DFT results

GaSe with 10^17.8 zinc dopant atoms per cubic centimetre, synthesized at 900 °C with the anion share set to 0.9 | VASP (PBEsol with hybrid band edges) (remark: in holes, at the solubility limit) | log10 of the doping limit per cm³ 15.57
Al-doped 4H-SiC (10^19.3 cm⁻³) grown at 2000 °C with an anion share of 1 | VASP (PBEsol with hybrid band edges) (remark: in holes, at the solubility limit) | log10 of the doping limit per cm³ 17.69
SnSe, doped with 10^19.45 cm⁻³ Na, grown at 550 °C with anion share 1 | Our DFT code (r²SCAN) (remark: in holes, at the solubility limit) | log10 of the doping limit per cm³ 20.47
magnesium-doped CuScO₂ with a dopant concentration of 10^18 cm⁻³, grown at 510 °C with anion and copper shares of 0.45 and 1 respectively | HSE06 defect energies in mass-action equilibrium (remark: in holes, at the solubility limit) | log10 of the doping limit per cm³ 17.44
WS2, doped with 10^17 cm⁻³ Nb, grown at 900 °C with anion share 0 | Our DFT code (r²SCAN) (remark: in holes, at the solubility limit) | log10 of the doping limit per cm³ 20.15
CdTe with 10^17.9 phosphorus dopant atoms per cubic centimetre, synthesized at 700 °C with the anion share set to 0.1 | VASP (PBEsol) (remark: in holes, at the solubility limit) | log10 of the doping limit per cm³ 19.23
BAs, doped with 10^18.87 cm⁻³ Be, grown at 900 °C with anion share 0.33 | VASP (PBEsol with hybrid band edges) (remark: in holes, at the solubility limit) | log10 of the doping limit per cm³ 19.22
SnS with 10^19.08 sodium dopant atoms per cubic centimetre, synthesized at 310 °C with the anion share set to 1 | Our DFT code (r²SCAN) (remark: in holes, at the solubility limit) | log10 of the doping limit per cm³ 20.12
solid solution of 47 mol% GaAs in InAs, Zn-doped at a level of 10^20.11 cm⁻³, grown under hydrogen (10^−1 bar, 900 °C, anion share 0.65) and thermally annealed at 400 °C | VASP (PBEsol with hybrid band edges) (remark: in holes, at the solubility limit) | log10 of the doping limit per cm³ 19.95
Ge, doped with 10^18.1 cm⁻³ Al, grown at 650 °C with 10^−1 bar of hydrogen, annealed at 300 °C | VASP (PBEsol with hybrid band edges) (remark: in holes, at the solubility limit) | log10 of the doping limit per cm³ 20.16
GaAs doped with carbon to 10^15.5 atoms/cm³ and grown at a temperature of 550 °C (anion share 0.6) | VASP (PBEsol) (remark: in holes, at the solubility limit) | log10 of the doping limit per cm³ 16.40
MoSe₂ with 10^19.3 niobium dopant atoms per cubic centimetre, synthesized at 800 °C with the anion share set to 0.75 | VASP (PBEsol) (remark: in holes, at the solubility limit) | log10 of the doping limit per cm³ 20.97